| compound | method | q_Bader(ads) [e] | ΔWF on adsorption, 1.21 nm² per adsorbate [eV] | largest harmonic frequency of the adsorbed species [cm-1] |
|---|---|---|---|---|
| CH2CNCCH2 on the Co/Si-terminated (110) surface of CoSi2 | rev-vdW-DF2 | -2.08 | -0.40 | 3120 |